Computed values

Q: What does r2SCAN+rVV10 give for the Mössbauer signal from 119Sn nuclei in C$_{18}$H$_{18}$SiSn [P$\bar{1}$, no. 2]?
A: The tin isomer shift referenced to SnO$_2$ or CaSnO$_3$ is 1.33 mm/s, the Sn quadrupole splitting is -0.25 mm/s, the principal component of the electric field gradient at the tin site is 2.81 ×10²¹ V/m² and the electric field gradient asymmetry η at the tin nucleus is 0.76.

Task: estimate the r2SCAN+rVV10 result for the Mössbauer signal from 119Sn nuclei in SnS$_2$O$_6$F$_2$ [P2$_1$/c, no. 14].
Answer: tin isomer shift referenced to SnO$_2$ or CaSnO$_3$ 4.19 mm/s, Sn quadrupole splitting 0.91 mm/s, principal component of the electric field gradient at the tin site -10.7 ×10²¹ V/m² and electric field gradient asymmetry η at the tin nucleus 0.34

Q: What does r2SCAN meta-GGA give for the Mössbauer signal from 119Sn nuclei in SnZnCa$_2$O$_5$ [Cmc2$_1$, no. 36]?
A: The tin isomer shift referenced to SnO$_2$ or CaSnO$_3$ is 0.28 mm/s, the Sn quadrupole splitting is 0.84 mm/s, the principal component of the electric field gradient at the tin site is -8.97 ×10²¹ V/m² and the electric field gradient asymmetry η at the tin nucleus is 0.90.

Task: estimate the r2SCAN meta-GGA result for the Mössbauer signal from 119Sn nuclei in SnGaCu$_2$Ba [P4/nmm, no. 129].
Answer: tin isomer shift referenced to SnO$_2$ or CaSnO$_3$ 2.10 mm/s, Sn quadrupole splitting 1.60 mm/s, principal component of the electric field gradient at the tin site -19.3 ×10²¹ V/m² and electric field gradient asymmetry η at the tin nucleus 0.00

Task: estimate the r2SCAN meta-GGA result for the 119Sn Mössbauer spectrum of Rh3SnB [I4/mcm].
Answer: tin isomer shift referenced to SnO$_2$ or CaSnO$_3$ 1.49 mm/s, Sn quadrupole splitting 0.88 mm/s, principal component of the electric field gradient at the tin site -10.6 ×10²¹ V/m² and electric field gradient asymmetry η at the tin nucleus 0.00

Q: What does r2SCAN+rVV10 give for the Mössbauer signal from 119Sn nuclei in SnPb$_3$Sr$_2$Se$_6$ [C2/m, no. 12]?
A: The tin isomer shift referenced to SnO$_2$ or CaSnO$_3$ is 3.80 mm/s, the Sn quadrupole splitting is 0.07 mm/s, the principal component of the electric field gradient at the tin site is -0.80 ×10²¹ V/m² and the electric field gradient asymmetry η at the tin nucleus is 0.62.

Task: estimate the r2SCAN meta-GGA result for the Mössbauer signal from 119Sn nuclei in Sn$_3$Pd$_2$IrLa$_3$ [P$\bar{6}$2m, no. 189].
Answer: tin isomer shift referenced to SnO$_2$ or CaSnO$_3$ 1.76 mm/s, Sn quadrupole splitting -0.73 mm/s, principal component of the electric field gradient at the tin site 8.32 ×10²¹ V/m² and electric field gradient asymmetry η at the tin nucleus 0.57

Q: What does r2SCAN meta-GGA give for the 119Sn Mössbauer spectrum of CoSnAs [P21/c]?
A: The tin isomer shift referenced to SnO$_2$ or CaSnO$_3$ is 2.29 mm/s, the Sn quadrupole splitting is -1.47 mm/s, the principal component of the electric field gradient at the tin site is 17.4 ×10²¹ V/m² and the electric field gradient asymmetry η at the tin nucleus is 0.34.

Task: estimate the r2SCAN meta-GGA result for the Mössbauer signal from 119Sn nuclei in SnAlPt [F$\bar{4}$3m, no. 216].
Answer: tin isomer shift referenced to SnO$_2$ or CaSnO$_3$ 1.49 mm/s and Sn quadrupole splitting 0.00 mm/s

Task: estimate the r2SCAN meta-GGA result for the Mössbauer signal from 119Sn nuclei in SnAg$_2$Sb [C2/m, no. 12].
Answer: tin isomer shift referenced to SnO$_2$ or CaSnO$_3$ 2.69 mm/s, Sn quadrupole splitting 0.75 mm/s, principal component of the electric field gradient at the tin site -8.73 ×10²¹ V/m² and electric field gradient asymmetry η at the tin nucleus 0.49

Task: estimate the r2SCAN+rVV10 result for the Mössbauer signal from 119Sn nuclei in Bi$_2$Sn$_2$La$_5$ [Cmce, no. 64].
Answer: tin isomer shift referenced to SnO$_2$ or CaSnO$_3$ 1.88 mm/s, Sn quadrupole splitting -1.10 mm/s, principal component of the electric field gradient at the tin site 13.2 ×10²¹ V/m² and electric field gradient asymmetry η at the tin nucleus 0.12

Task: estimate the r2SCAN meta-GGA result for the Mössbauer signal from 119Sn nuclei in wurtz-stannite SnMnAg$_2$S$_4$.
Answer: tin isomer shift referenced to SnO$_2$ or CaSnO$_3$ 1.43 mm/s, Sn quadrupole splitting -0.14 mm/s, principal component of the electric field gradient at the tin site 1.70 ×10²¹ V/m² and electric field gradient asymmetry η at the tin nucleus 0.38